Calculated properties

crystal  space group  case  method  remark  volume [Å³ per atom]
ClBr  P21/c  -  DFT (LDA)  -  26
CaMgAl2  Fm-3m  -  SevenNet-l3i5 (machine-learned potential)  -  22
YAlSbAsO8  I-4m2  -  DFT-PBEsol  -  12
Sc2Zr3Zn2  R3m  -  HISS  -  21
AlNiCu4  P4/mmm  -  DFT-PBEsol  doubtful: it relaxed to a cell whose proportions differ from the given one's by over 8%  12
LaInS2  R-3m  -  DFT-r2SCAN  -  34
Cd2HgSSe2  Cmc21  -  DFT-PBEsol  -  27
Y2TeSe  R3m  under uniaxial strain of +1.5% in the [11-20] direction  BEEF-vdW  -  27